Calculated properties

Formula	Case	Method	Remark	ΔE‡ from the separately adsorbed reactants [eV]
the reaction Ir(CH2CHCH2)(CO)3* + O* → Ir(CH2CCH2)(CO)3* + OH* on Ir(111) precovered with 7.4 O per nm²	1.61 nm² cell	optB88-vdW//rev-vdW-DF2	the same calculation in rev-vdW-DF2 missed its lab check on clean surfaces' barriers; a ligand is bound by another atom than usual; an adsorbed state may be short-lived; the barrier may be far too high, as the path may not begin at the reactant's lowest pose	1.55
elementary step RhCl(CO)2* + O* → RhCl(CO)* + CO2* on Rh(100)	-	optB88-vdW//rev-vdW-DF2	the same calculation in rev-vdW-DF2 missed its lab check; the saddle is only one stage's, and another may be higher; a lower path, on which other bonds change too, may exist; DFT didn't follow the whole path	1.29
reaction HfNI3* + H* → HfNI2* + HI* on the Hf/N-terminated HfN(100) surface	-	RPBE//rev-vdW-DF2	freeing the products takes more than this barrier; a much lower path may exist; the path's real top is probably higher; only an estimate, as no saddle converged; a reactant or product has no intact minimum	2.60
the reaction Mo(PhEt)2* + O* → Mo(cyclo[C(CHCH3)CHCHCHCHCH])(PhEt)* + OH* on Mo(111)	PhEt: ethylbenzene	optB88-vdW//rev-vdW-DF2	the same calculation in rev-vdW-DF2 missed its lab check; an adsorbate's ring lies on the surface, and has nearly left its metal	0.80